Computed values

| compound | case | functional | remark | E<sub>rel</sub> of the parent crystal (reference: bulk monoclinic P21/c) [meV per cation] |
|---|---|---|---|---|
| freestanding HfO<sub>2</sub> membrane with (110) faces and 2 cation layers, derived from the tetragonal P42/nmc polymorph | Miller indices based on a 3.6 × 3.6 × 5.2 Å unit cell, relaxed in-plane lattice constants, areas taken before relaxation, unpassivated | r2SCAN on r2SCAN+rVV10 geometries | not checked against measurements | 147.5 |
| free-standing (011) slab of polar orthorhombic (Pca21) ZrO<sub>2</sub> with 8 cation layers | polar axis along c, 1 O replaced by NH on each surface per 38 Å² cell | LDA on r2SCAN+rVV10 geometries | not checked against measurements | 40.1 |
| freestanding Hf<sub>0.5</sub>Zr<sub>0.5</sub>O<sub>2</sub> membrane with (100) faces and 8 cation layers, derived from the tetragonal P42/nmc polymorph | hkl referred to a 3.6×3.6×5.2 Å cell, Hf/Zr alternating planes, each face with 1 × (2 N for 3 O) per 37 Å² | PBEsol on r2SCAN+rVV10 geometries | not checked against measurements | 106.7 |